DFT results

HSE gives MnAl3Sb3Se (Pmm2) a volume of 28 Å³/atom.